{"formula": "FeRh9Ga2", "sg": "P4/mmm", "xc": "r2SCAN", "nearest neighbours (Fe–Rh) [Å]": 2.66, "nearest neighbours (Rh–Rh) [Å]": 2.66, "nearest neighbours (Rh–Ga) [Å]": 2.68}
{"formula": "InTi3Te6", "sg": "P21/m", "xc": "r2SCAN+rVV10", "states at the Fermi level [per eV per atom]": 0.39}
{"formula": "Ba2ScPuO6", "sg": "Fm-3m", "xc": "r2SCAN+U", "volume [Å³ per atom]": 15}
{"formula": "C4H8N2O2S", "sg": "P-1", "xc": "HSE06", "theoretical least direct gap [eV]": 3.51, "theoretical band gap with spin-orbit coupling [eV]": 3.46}
{"formula": "Y4Ni4Bi3Sb5", "sg": "P-4m2", "xc": "r2SCAN", "states at the Fermi level per eV per atom of its element (Y 4d)": 0.50, "states at the Fermi level per eV per atom of its element (Ni 3d)": 0.68, "states at the Fermi level per eV per atom of its element (Bi 6s)": 0.037, "states at the Fermi level per eV per atom of its element (Bi 6p)": 0.34, "states at the Fermi level per eV per atom of its element (Sb 5s)": 0.019, "states at the Fermi level per eV per atom of its element (Sb 5p)": 0.37}
{"formula": "SrAg2ZnAl", "sg": "Imm2", "xc": "r2SCAN", "plasma frequency [eV]": 5.69, "rms Fermi velocity [×10⁵ m/s]": 8.45, "resistivity times mean free path [×10⁻¹⁶ Ω m²]": 13.3, "lowest plasma frequency [eV]": 4.49, "highest plasma frequency [eV]": 6.53, "resistivity times mean free path along best axis [×10⁻¹⁶ Ω m²]": 10.1}
{"formula": "Ho2RhSi3", "sg": "P63/mmc", "xc": "r2SCAN", "mean Bader charge (Ho) [e]": 1.63, "mean Bader charge (Rh) [e]": -1.47, "mean Bader charge (Si) [e]": -0.60}
{"formula": "C2H14N2O16P4Sc2", "sg": "P2/c", "xc": "r2SCAN+rVV10", "formation energy [eV per atom]": -1.7}
{"formula": "C12H8MnN2Se3Sn", "sg": "P-1", "xc": "r2SCAN+rVV10", "elastic constant (C11) [GPa]": 25.0, "elastic constant (C12) [GPa]": 11.5, "elastic constant (C13) [GPa]": 6.1, "elastic constant (C22) [GPa]": 16.4, "elastic constant (C23) [GPa]": 7.8, "elastic constant (C33) [GPa]": 22.4}
{"formula": "AlNbO4", "sg": "F-43m", "xc": "r2SCAN", "energy above hull [meV/atom]": 116, "cohesive energy [eV/atom]": 6.54, "density [g/cm³]": 2.16}
{"formula": "CsK3Na2Sb2", "sg": "P3m1", "xc": "r2SCAN+rVV10", "volume [Å³ per atom]": 39}
{"formula": "La3Zn2Si2", "sg": "Immm", "xc": "r2SCAN", "bulk modulus [GPa]": 66}
{"formula": "BaGaBi2", "sg": "C2/c", "xc": "r2SCAN+rVV10", "elastic constant (C11) [GPa]": 51.3, "elastic constant (C12) [GPa]": 22.7, "elastic constant (C13) [GPa]": 19.7, "elastic constant (C22) [GPa]": 57.6, "elastic constant (C23) [GPa]": 16.1, "elastic constant (C33) [GPa]": 76.7}
{"formula": "Ca2YMn3O9", "sg": "Pnma", "xc": "r2SCAN+U", "states at the Fermi level per eV per atom of its element (Ca 3d)": 0.006, "states at the Fermi level per eV per atom of its element (Y 4d)": 0.012, "states at the Fermi level per eV per atom of its element (Mn 3d)": 0.35, "states at the Fermi level per eV per atom of its element (O 2p)": 0.079}
{"formula": "Rh3AuB", "sg": "R-3m", "xc": "r2SCAN", "mean Bader charge (Rh) [e]": -0.02, "mean Bader charge (Au) [e]": -0.20, "mean Bader charge (B) [e]": 0.26}
{"formula": "ZrTiCu", "sg": "I4mm", "xc": "r2SCAN", "field gradient Vzz (Zr) [×10²¹ V/m²]": -4.42, "field gradient's asymmetry (Zr)": 0.00, "quadrupole coupling size (Zr) [MHz]": 18.8, "highest NQR line (Zr) [MHz]": 5.64, "field gradient Vzz (Ti) [×10²¹ V/m²]": 0.27, "field gradient's asymmetry (Ti)": 0.00}
{"formula": "C13H20Br2O5", "sg": "P1", "xc": "r2SCAN+rVV10", "elastic constant (C44) [GPa]": 5.0, "elastic constant (C55) [GPa]": 4.3, "elastic constant (C66) [GPa]": 3.8, "elastic constant (C14) [GPa]": 0.4, "elastic constant (C15) [GPa]": 1.4, "elastic constant (C16) [GPa]": -0.5}
{"formula": "Zr8Sn2Sb", "sg": "C2/m", "xc": "r2SCAN", "field gradient Vzz (Sn) [×10²¹ V/m²]": 6.82, "field gradient's asymmetry (Sn)": 0.03, "field gradient Vzz (Sb) [×10²¹ V/m²]": -5.26, "field gradient's asymmetry (Sb)": 0.72, "quadrupole coupling size (Sb) [MHz]": 69.0, "highest NQR line (Sb) [MHz]": 19.1}
{"formula": "Mg2NiPt", "sg": "Cmmm", "xc": "r2SCAN", "nearest neighbours (Mg–Ni) [Å]": 2.68, "nearest neighbours (Mg–Pt) [Å]": 2.68}
{"formula": "HfVO4", "sg": "C2/m", "xc": "r2SCAN+U", "shear modulus [GPa]": 53.1, "Young's modulus [GPa]": 143, "Poisson ratio": 0.34, "density [g/cm³]": 6.25, "hydrostatic bulk modulus [GPa]": 147, "universal anisotropy index": 1.4}
{"formula": "LuIrH3", "sg": "Cmcm", "xc": "r2SCAN", "mean Bader charge (Lu) [e]": 1.90, "mean Bader charge (Ir) [e]": -0.78, "mean Bader charge (H) [e]": -0.37}
{"formula": "MnSbS2Br", "sg": "C2/m", "xc": "r2SCAN+rVV10", "mean electron effective mass [electron masses]": 0.52}
{"formula": "Cs2RbSnSb2", "sg": "Ibam", "xc": "r2SCAN+rVV10", "colour CIELAB (L*)": 63, "colour CIELAB (a*)": -5, "colour CIELAB (b*)": -7, "colour CIELAB (C*)": 8}
{"formula": "K2CeSnSe4", "sg": "P2/m", "xc": "r2SCAN+rVV10", "formation energy [eV per atom]": -1.4}